Computed values

DFT-HSE06 predicts that an interstitial magnesium atom in luzonite Ga0.75Al0.25As (an ordered alloy) (remark: the guest may have taken a host atom's site) has a dNN(Mg–As) at q = 0 of 2.44 Å.